compound, system, functional, remark, interlayer binding energy (per interface) [meV/Å²]
5-layer stack of BN in Ab Ba Ac Cb Bc stacking, "bottom-up stacking notation, uppercase anions", rev-vdW-DF2, not checked against measurements; this method probably binds layers somewhat too strongly, 21.23